When the (151) surface of Nb10C7 (niobium carbide) (C2/m) is calculated with LDA, the surface energy is 2.38 J/m^2.
When the (231) surface of CrIn3Al8Sb12 (chromium indium aluminum antimonide) (P1) is calculated with r²SCAN+rVV10, the surface energy is 0.68 J/m^2.